GGA-PBEsol gives BKSe3 (space group Cc, No. 9) a net moment of 0.00 μB/atom. r2SCANh predicts that Ba2F2Se2Zn (space group P-4m2, No. 115) has a net moment of 0.00 μB/atom. r2SCAN+rVV10 predicts that Br2Mg3S3Zn (space group R3m, No. 160) (non-spin-polarized) has a volume of 20.9 Å³/atom. r2SCAN+rVV10 predicts that BaHgPb (space group P63/mmc) has a net moment of 0.00 μB/atom. r2SCAN+rVV10 gives BaO4Sb2 (space group Pbcn, No. 60) a density of 6.05 g/cm³. r²SCAN predicts that NiMo2O6 (space group P42/mnm) has a volume of 10.6 Å³/atom. r²SCAN predicts that angelellite (As2Fe4O11) (space group P-1, No. 2) has a density of 4.82 g/cm³. As measured, it has a density of 4.87 g/cm³ (angelellite). r2SCAN+rVV10 gives Co3Ni2Rh (space group P-62m, No. 189) a largest atomic moment of 2.02 μB, a magnetisation of 1.40 T, a size of the spin polarisation at Fermi level of 40 % and a lead of parallel spins over the best other order of 153 meV per magnetic atom.